First-principles data

The Co_Al defect in rhombohedral perovskite lanthanum aluminate (net spin 2 μB at charge 0 and 3 μB at charge -1, in a metastable form at charge 0) was studied in HISS (remark: a lower electronic state was found; such barriers missed their lab check, and real ones can be far lower), where its classical electron capture barrier at charge 0 from the configuration coordinate diagram equals 1.02 eV, its Marcus activation energy for electron capture by the defect in charge state 0 equals 1.08 eV and its Marcus activation energy for hole capture by the defect in charge state -1 equals 0.21 eV.
The (W_Hf + V_Hf) complex in monoclinic hafnium oxide (net spin 0 μB at charge 0 and 1 μB at charge -1) was studied in DFT (r2SCAN) (remark: one charge is never the lowest (negative U); the carrier changes its orbital on the way; one vibration describes it poorly; from an extrapolated curve; such barriers missed their lab check, and real ones can be far lower), where its classical electron capture barrier at charge 0 from the configuration coordinate diagram equals 0.01 eV and its Marcus activation energy for electron capture by the defect in charge state 0 equals 0.11 eV.
Within DD-r2SCAN, the Zr_Al defect in α-alumina in R-3c (net spin 1 μB at charge 0 and 2 μB at charge -1) (remark: such barriers missed their lab check, and real ones can be far lower) is found to have a classical electron capture barrier at charge 0 from the configuration coordinate diagram of 0.06 eV and a Marcus activation energy for electron capture by the defect in charge state 0 of 0.06 eV.
The (B_C + V_C) complex in 4H-silicon carbide (on the quasi-cubic site of C and the quasi-cubic site of C, net spin 1 μB at charge 0 and 0 μB at charge -1) was studied in HISS (remark: from an extrapolated curve; such barriers missed their lab check, and real ones can be far lower), where its ΔEb for hole capture, q = -1 (classical, from potential energy curves along the configuration coordinate) equals 1.21 eV.
Within DD-r2SCAN, the (Mg_Ga + V_Ga) complex in wurtzite gallium nitride in P6_3mc (net spin 2 μB at charge 0 and 3 μB at charge -1, in a metastable form at charge 0) (remark: may be a broken-symmetry spin state; the spin is unsure; the carrier's state changes on the way, so the curve is extrapolated; the carrier changes its orbital on the way; from an extrapolated curve; such barriers missed their lab check, and real ones can be far lower) is found to have a classical electron capture barrier at charge 0 from the configuration coordinate diagram of 2.05 eV.
Within DFT (r2SCAN), Zr on Ga's site next to a vacancy of O in β-Ga2O3 in C2/m (on the Ga site with 6 O neighbours at a mean 2.00 Å and the O site with 3 Ga neighbours at a mean 1.87 Å, net spin 0 μB at charge +1 and 1 μB at charge 0) (remark: the pair isn't bound at some charges; one charge would lose its carrier to a band; the host also self-traps holes; such barriers missed their lab check, and real ones can be far lower) is found to have a ΔEb for hole capture, q = 0 (classical, from potential energy curves along the configuration coordinate) of 1.24 eV.
The Pd_Ti defect in tetragonal strontium titanate (net spin 0 μB at charge 0 and 1 μB at charge -1) was studied in HISS (remark: depends on the cell's size; may include a distortion of the host itself; from an extrapolated curve; such barriers missed their lab check, and real ones can be far lower), where its classical electron capture barrier at charge 0 from the configuration coordinate diagram equals 0.00 eV.
Within hybrid DFT (HSE06), Zn on In's site next to a vacancy of In in bixbyite In2O3 in Ia-3 (on the In site with 6 O neighbours at a mean 2.18 Å and the In site with 6 O neighbours at a mean 2.19 Å, net spin 4 μB at charge +2 and 3 μB at charge +1) (remark: the same atoms are lower as another defect; the spin is unsure; the host also self-traps holes; from an extrapolated curve; such barriers missed their lab check, and real ones can be far lower) is found to have a ΔEb for hole capture, q = +1 (classical, from potential energy curves along the configuration coordinate) of 0.07 eV and a Marcus activation energy for hole capture by the defect in charge state +1 of 0.08 eV.
A Mn-for-Y substitution in cubic Y2O3 (on the Y site with 6 O neighbours at a mean 2.28 Å, net spin 3 μB at charge +1 and 4 μB at charge 0) was studied in DFT (r2SCAN) (remark: the host also self-traps holes; from an extrapolated curve; such barriers missed their lab check, and real ones can be far lower), where its ΔEb for hole capture, q = 0 (classical, from potential energy curves along the configuration coordinate) equals 0.03 eV.
Within HISS, the H_i defect in zinc-blende ZnS (net spin 0 μB at charge +1 and 1 μB at charge 0) (remark: a lower electronic state was found; one charge is never the lowest (negative U); one vibration describes it poorly; such barriers missed their lab check, and real ones can be far lower) is found to have a ΔEb for hole capture, q = 0 (classical, from potential energy curves along the configuration coordinate) of 0.14 eV.
Within HISS, the (Al_Si + C_i) complex in diamond cubic silicon (net spin 1 μB at charge 0 and 0 μB at charge -1, in a metastable form at charge -1) (remark: such barriers missed their lab check, and real ones can be far lower) is found to have a classical electron capture barrier at charge 0 from the configuration coordinate diagram of 0.02 eV, a Marcus activation energy for electron capture by the defect in charge state 0 of 0.02 eV and a Marcus activation energy for hole capture by the defect in charge state -1 of 2.23 eV.
Within hybrid DFT (HSE06), Ge on Hf's site in HfZrO4 in Pc (net spin 1 μB at charge -1 and 0 μB at charge -2) (remark: one charge is never the lowest (negative U); the host also self-traps holes; such barriers missed their lab check, and real ones can be far lower) is found to have a ΔEb for hole capture, q = -2 (classical, from potential energy curves along the configuration coordinate) of 1.37 eV and a Marcus activation energy for hole capture by the defect in charge state -2 of 1.07 eV.
The Re_Cd defect in zinc-blende cadmium telluride (net spin 4 μB at charge +1 and 5 μB at charge 0, in a metastable form at charge +1) was studied in hybrid DFT (HSE06) (remark: from an extrapolated curve; such barriers missed their lab check, and real ones can be far lower), where its classical electron capture barrier at charge +1 from the configuration coordinate diagram equals 0.23 eV and its ΔEb for hole capture, q = 0 (classical, from potential energy curves along the configuration coordinate) equals 0.11 eV.
Within hybrid DFT (HSE06), the Sb_Hf defect in zircon-type hafnium silicate (net spin 1 μB at charge -4 and 0 μB at charge -5) (remark: one charge is never the lowest (negative U); it has rearranged away from the named sites; an unsure charge correction; such barriers missed their lab check, and real ones can be far lower) is found to have a classical electron capture barrier at charge -4 from the configuration coordinate diagram of 0.05 eV and a Marcus activation energy for electron capture by the defect in charge state -4 of 0.05 eV.
A vanadium-on-Zr substitution in monoclinic zirconia in P2_1/c (net spin 1 μB at charge 0 and 2 μB at charge -1) was studied in DFT (r2SCAN) (remark: such barriers missed their lab check, and real ones can be far lower), where its classical electron capture barrier at charge 0 from the configuration coordinate diagram equals 0.25 eV and its Marcus activation energy for electron capture by the defect in charge state 0 equals 0.28 eV.
Hf on Si's site next to interstitial O in β-Si3N4 in P63/m (net spin 1 μB at charge -1 and 0 μB at charge -2, in a metastable form at charge -1) was studied in hybrid DFT (HSE06) (remark: one charge is never the lowest (negative U); from an extrapolated curve; such barriers missed their lab check, and real ones can be far lower), where its ΔEb for hole capture, q = -2 (classical, from potential energy curves along the configuration coordinate) equals 0.34 eV.
Within DFT (r2SCAN), Ru on Ti's site in rutile TiO2 in P42/mnm (net spin 1 μB at charge +3 and 2 μB at charge +2) (remark: depends on the cell's size; the host also self-traps holes; from an extrapolated curve; such barriers missed their lab check, and real ones can be far lower) is found to have a ΔEb for hole capture, q = +2 (classical, from potential energy curves along the configuration coordinate) of 0.10 eV and a Marcus activation energy for hole capture by the defect in charge state +2 of 0.10 eV.
Interstitial F in CaF2 in Fm-3m (net spin 1 μB at charge 0 and 0 μB at charge -1) was studied in hybrid DFT (HSE06) (remark: such barriers missed their lab check, and real ones can be far lower), where its classical electron capture barrier at charge 0 from the configuration coordinate diagram equals 1.57 eV.
The H_i defect in ZnTe (zinc telluride) in F-43m (net spin 1 μB at charge 0 and 0 μB at charge -1) was studied in DFT (r2SCAN) (remark: one charge is never the lowest (negative U); one vibration describes it poorly; the carrier changes its orbital on the way; such barriers missed their lab check, and real ones can be far lower), where its classical electron capture barrier at charge 0 from the configuration coordinate diagram equals 0.23 eV.
The Sb_Zn defect in wurtzite zinc oxide in P6_3mc (net spin 0 μB at charge +3 and 1 μB at charge +2, in a metastable form at charge +2) was studied in DD-r2SCAN (remark: one charge is never the lowest (negative U); such barriers missed their lab check, and real ones can be far lower), where its ΔEb for hole capture, q = +2 (classical, from potential energy curves along the configuration coordinate) equals 0.26 eV.
The Rh_In defect in ZB indium phosphide (net spin 2 μB at charge 0 and 3 μB at charge -1) was studied in HISS (remark: the spin is unsure; such barriers missed their lab check, and real ones can be far lower), where its classical electron capture barrier at charge 0 from the configuration coordinate diagram equals 0.57 eV, its Marcus activation energy for electron capture by the defect in charge state 0 equals 0.58 eV and its Marcus activation energy for hole capture by the defect in charge state -1 equals 0.28 eV.
Within HISS, the (B_C + V_C) complex in cubic diamond (carbon) (net spin 2 μB at charge -1 and 1 μB at charge -2) (remark: the pair isn't bound at some charges; from an extrapolated curve; such barriers missed their lab check, and real ones can be far lower) is found to have a classical electron capture barrier at charge -1 from the configuration coordinate diagram of 1.50 eV.
Within DFT (r2SCAN), the (Bi_Ge + C_Ge) complex in diamond-cubic germanium (net spin 1 μB at charge 0 and 0 μB at charge -1) (remark: one charge would lose its carrier to a band; such barriers missed their lab check, and real ones can be far lower) is found to have a classical electron capture barrier at charge 0 from the configuration coordinate diagram of 0.02 eV.
Fe on La's site in hexagonal La2O3 in P-3m1 (net spin 6 μB at charge +1 and 5 μB at charge 0) was studied in HISS (remark: the host also self-traps holes; from an extrapolated curve; such barriers missed their lab check, and real ones can be far lower), where its ΔEb for hole capture, q = 0 (classical, from potential energy curves along the configuration coordinate) equals 0.00 eV.
Within DFT (r2SCAN), a vacancy of O in MgO in Fm-3m (net spin 1 μB at charge +1 and 0 μB at charge 0) (remark: such barriers missed their lab check, and real ones can be far lower) is found to have a classical electron capture barrier at charge +1 from the configuration coordinate diagram of 0.50 eV, a Marcus activation energy for electron capture by the defect in charge state +1 of 0.43 eV, a ΔEb for hole capture, q = 0 (classical, from potential energy curves along the configuration coordinate) of 0.81 eV and a Marcus activation energy for hole capture by the defect in charge state 0 of 0.79 eV.
Within HISS, the (F_i + F_i) complex in InGaZnO4 (IGZO) in P2/m (with its cations ordered, net spin 0 μB at charge 0 and 1 μB at charge -1, in a metastable form at charge 0) (remark: a lower electronic state was found; it has rearranged away from the named sites; one charge is never the lowest (negative U); one vibration describes it poorly; such barriers missed their lab check, and real ones can be far lower) is found to have a classical electron capture barrier at charge 0 from the configuration coordinate diagram of 1.86 eV and a ΔEb for hole capture, q = -1 (classical, from potential energy curves along the configuration coordinate) of 0.80 eV.